[SevenNet-l3i5 (machine-learned potential)] orthorhombic CoNiCuAl₃ (Amm2): ΔEf = -0.52 eV/atom
[PBE] MnPtSe3S, sheet: ΔEf = -0.41 eV/atom